First-principles data

diffusion of Mo in the plane of the coincidence interface of Ir(111) with Si-terminated 3C-SiC(111), 4:3 coincidence cell, rotation angle 30°, SiC strained by 1.9% and 1.9% | DFT-PBEsol (remark: the same calculation in r2SCAN missed its lab check; an idealized interface) | energy of the substitutional Mo above the most stable state of Mo there 0.00 eV | energy of the pair of substitutional Mo and a vacancy on Ir sites above the most stable state of Mo there 1.38 eV